Calculated properties

[r2SCAN+rVV10] BaSrAsH (P6_3mc, no. 186): hole eff. mass (ab plane) = 2.2 m₀, hole effective mass along the c axis = 2.3 m₀